Q: What does PBEsol give for ZrSiC2 (R3m) (+1.6% uniaxial strain along [0001], other dimensions held)?
A: The theoretical lowest direct band-gap energy E_dir is 0.948 eV.

Task: estimate the PBEsol result for a sheet of Bi2OSe2.
Answer: theoretical lowest direct band-gap energy E_dir 1.041 eV

Q: What does PBEsol give for Al3P2As (P3m1) (-1.6% equibiaxial strain in (0001))?
A: The theoretical lowest direct band-gap energy E_dir is 2.299 eV.

Task: estimate the HSE06@PBE result for Li5TaS5 (C2/m).
Answer: theoretical lowest direct band-gap energy E_dir 1.929 eV